Calculated properties

- reaction Mo((CH3)3CN)2(N(CH3)2)2* + H* → Mo((CH3)3CN)2(N(CH3)2)* + HN(CH3)2* on Mo(321): optB88-vdW//rev-vdW-DF2 (remark: the same calculation in rev-vdW-DF2 missed its lab check; only an estimate, as no saddle converged) E$_a$ relative to separately adsorbed reactants 1.71 eV
- step in which adsorbed CH$_3$NC(CH$_2$)NCH$_3$ and adsorbed O react to give adsorbed CH$_3$NC(CH$_2$)NCH$_2$ and adsorbed OH on Ru(10-11): r2SCAN+rVV10//rev-vdW-DF2 (remark: the same calculation in rev-vdW-DF2 missed its lab check) E$_a$ relative to separately adsorbed reactants 1.45 eV